sphalerite (zinc(II) sulfide), Ar interstitial by hybrid DFT (HSE06) (remark: the carriers may be the host's own; a lower state may be missing; this method missed its lab check) → most positive stable charge state 2 e, lower end of the stable charge-state range 0.00 e
α-Al2O3 in R-3c, Co on Al's site, net spin 3 μB at charge -1 and 2 μB at charge -2 by DFT (r2SCAN) (remark: this method missed its lab check) → charge-state transition level (-1/-2) referenced to the VBM 5.74 eV, charge-state transition level (-1/-2) under the CBM 1.41 eV